First-principles data

Crystal & Symmetry & Case & Theory & Remark & Result \\
\hline
TaIrSn & F-43m & - & TASK & - & computed min. direct gap minus E$_g$ (TASK mGGA) 0.80 eV \\
(11$\bar{2}$) BaPdF$_5$ surface & C2/c, no. 15 & - & DFT (r2SCAN) & - & specific surface energy 0.38 J m-2 \\
Ta2O3Cl3 & P4/mmm & gap: G0W0, wavelength: 444, thickness: 500 & G0W0 from r2SCAN & - & computed E$_g$ (G0W0, target gap for shifting the spectrum) 2.64 eV \\
(130) PtGeO$_4$ surface & Cmmm, no. 65 & - & DFT (r2SCAN) & - & specific surface energy 1.56 J m-2 \\
BiTe$_2$ & C2/m, no. 12 & - & r2SCAN+rVV10 & - & volume 35.1 Å³/atom \\
NaPd$_3$Hg$_5$ & P6/mmm, no. 191 & - & DFT (r2SCAN) & - & volume 22.3 Å³/atom \\
Na2GeBrCl3 & Cm & - & r2SCAN+rVV10 & - & computed minimum direct band gap 2.47 eV \\
BaBe$_8$As$_2$P$_4$ & Immm, no. 71 & - & Boltzmann equation in r2SCAN+rVV10 & without scattering by electrons & lattice thermal conductivity anisotropy κ$_{max}$/κ$_{min}$ at 300 K (dispersion-corrected r2SCAN) 3.9; lattice thermal conductivity along the least conductive direction at 300 K (dispersion-corrected r2SCAN) 4.21 W/(m K); average lattice thermal conductivity at 300 K from the Boltzmann transport equation with r2SCAN 11.01 W/(m K) \\
SrCu$_2$SiTe$_4$ & I$\bar{4}$2m, no. 121 & - & HSE06+D3 & - & volume 26.8 Å³/atom \\
PtGeSe & Pca2$_1$, no. 29 & - & hybrid DFT (HSE06) & - & computed band gap E$_g$ 0.92 eV \\
Sr2Sn2V4WMoO22 & P1 & - & a fit to the RPA's screening (on r2SCAN's bands) & - & screening wave vector 1.31 Å⁻¹ \\
Cu$_2$MgO$_4$ & P2/m, no. 10 & - & r2SCAN+U & - & volume 12.4 Å³/atom \\
LiAl$_2$TaN$_4$ & Pmn2$_1$, no. 31 & - & hybrid DFT (HSE06) & - & computed minimum direct band gap 4.86 eV \\
TlPb6BiNiSi6O21 & R3c & temperature: 200 & Boltzmann equation in r2SCAN & - & average frequency-normalised phonon linewidth at 200 K (Boltzmann transport, r2SCAN) 3.74 %; r2SCAN BTE coherent share of κ$_{lat}$ at 200 K 42.53 % \\
ordered MgTe$_{0.8}$S$_{0.2}$ & I$\bar{4}$m2, no. 119 & - & G0W0 from r2SCAN (with r2SCAN's spin-orbit coupling added) & - & computed G0W0+SOC direct band gap 3.68 eV; computed offset of the smallest direct gap above the band gap in G0W0 with SOC 0.00 eV \\
GeSiAs & R$\bar{3}$m, no. 166 & - & r2SCAN+D4 & - & volume 22.7 Å³/atom \\
Ag2Hg2GaAsSe6 & Cm & (100) surface & r2SCAN+rVV10 & - & specific surface energy 0.36 J m-2 \\
Ba$_4$CaTiNb$_2$O$_{12}$ & Fd$\bar{3}$m, no. 227 & - & r2SCAN with the gap of HSE06, with independent particles & - & extinction coefficient k of the film at 193 nm 1.21; film refractive index at 193 nm 2.18 \\
Sr6ZrO8 & Fm-3m & - & DFT (r2SCAN) & - & net magnetization 0.00 μB/atom \\
BaFe$_2$N$_2$ & Cmmm, no. 65 & - & DFT (r2SCAN) & - & maximum on-site magnetic moment 2.29 μB; μ$_{0M}$ 0.00 T; FM stabilisation energy against the most favourable competing order -211 meV per magnetic atom \\
CaMnSiS$_4$ & Ama2, no. 40 & - & hybrid DFT (HSE06) & - & computed minimum direct band gap 3.61 eV \\
OsGe2 & C2/m & - & DFT (r2SCAN) & - & heat of formation -0.06 eV/atom \\
Cu5Ga2Al3O10 & R-3m & - & DFT (r2SCAN) & - & density 5.63 g cm⁻³; energy above the convex hull of competing phases 11 meV/atom; E$_{coh}$ 5.17 eV/atom \\
Cu$_2$ZnSiTeSe$_3$ & Cm, no. 8 & - & DFT (r2SCAN) & - & heat of formation -0.41 eV/atom \\